First-principles data

Compound	Space group	System	Theory	Remark	Result
PbCdSnTe3	P3m1	+2.4% (0001) biaxial strain	PET-OMat-S (machine-learned potential)	-	atomic volume 33 Å3/atom
AgSb	Cmcm	-	GGA-PBEsol	-	mean density of states in a window of roughly ±0.2 eV centred on EF 0.451 states/eV per atom; mean Fermi speed 9.517 10⁵ m/s
LaCdPS	R-3m	constrained to the LaZnPS lattice	r²SCAN	-	second-order elastic constant C33 109.5 GPa; second-order elastic constant C44 37.74 GPa; ν (Hill average) 0.336; vL (polycrystal) 4.772 km/s; polycrystalline shear wave velocity 2.374 km/s; Debye temperature ΘD from the average sound velocity 277.8 K
CO2-III	Cmce	at 4 GPa	PBEsol+D3	-	average electron effective mass 1.25 mₑ
Au2CuSnTe4	I-42m	-	HSE06	without LO-TO splitting	ω_max(Γ) 176 cm-1
ordered In0.5Al0.5BP2	P3m1	-3% (0001) biaxial strain	vdW-DF-C09	-	mean density of states in a window of roughly ±0.2 eV centred on EF 0.196 states/eV per atom
Mo3Pt5	Pbam	-	MEAM (force field)	-	B0 260 GPa
C20H10N4O2	P-1	at 2 GPa	rVV10	-	directionally averaged hole effective mass (harmonic mean) 2.540 mₑ
C6H2B2Cl2Se4	P-1	at 2 GPa	optB88-vdW	-	average electron effective mass 1.28 mₑ
Mg2AuAlTe4	I-42m	-	GW (G0W0 from r2SCAN)	-	calculated E_gap 2.4 eV
Sb6MoO12	R-3	-	GGA-PBEsol	without LO-TO splitting	ω_max(Γ) 797 cm-1
ordered Mg0.5Zn0.5In2Se4	R3m	-	HSE06	-	atomic volume 26 Å3/atom
Ca3Fe2O5Br2	I4/mmm	on the lattice of Ca3Fe2O5Cl2	WC	-	mean density of states in a window of roughly ±0.4 eV centred on EF 0.327 states/eV per atom; spin polarization ratio near the Fermi energy -21.95 %; maximum local spin moment 3.247 Bohr magnetons
Ru7Pt	Fmm2	-2% uniaxial strain along [010]	GFN1-xTB (tight binding)	-	ΔE vs. the undeformed cell 5.876 meV atom⁻¹; axial stress under uniaxial loading (tensile positive) -7.167 GPa
Cs5AuO2Te	P4/mmm	+1.5% strain applied along the [001] axis	r²SCAN	doubtful	average electron effective mass 1.06 mₑ
MoRuGe	P-6m2	-	r²SCAN	-	mean density of states in a window of roughly ±0.2 eV centred on EF 0.328 states/eV per atom; mean Fermi speed 5.674 10⁵ m/s; shear modulus (VRH average) 96.79 GPa; isotropic Young's modulus in the Voigt–Reuss–Hill (VRH) scheme 257.3 GPa; second-order elastic constant C11 435.3 GPa; second-order elastic constant C12 273.2 GPa